Calculated properties

With rev-vdW-DF2, we obtain for the band of the antisymmetric C-H stretch of CH3 bonded to N (the 2nd highest in wavenumber of 3 such; one mode per cell) at the reacting site after the step O-H* + O-Hf(C5H5)(NMe2)2* → (O)2Hf(C5H5)(NMe2)* + HNMe2 (earlier: HfCp(NMe2)3 binds at O-H and loses NMe2 as HNMe2) on amorphous SiO₂ surface carrying 4.1 × 10¹⁴ OH/cm² (1.5 nm² cell) (remark: one small patch, and a learned potential made the glass; the product may have lower forms) an average bond length for the stretching mode of 1.104 Å.
With r2SCAN+rVV10, we obtain for the band of the Mo-Cl stretch of Cl bonded to Mo (mixed with the wag of NH2 bonded to Si; 2 modes per cell) at the reacting site after the step N-H* + MoO2Cl2 → N-MoO2Cl* + HCl on Si(100)-(2×1), with one NH2 and one H on each dimer, and every NH2 on the same side of the row (1.2 nm² cell) (remark: the product may have lower forms) an average bond length for the stretching mode of 2.282 Å, a bond-parallel Cartesian force constant k∥ between the two bonded atoms of 14.8 eV/Å² and a portion of the band attributable to the stated motion of 35 %.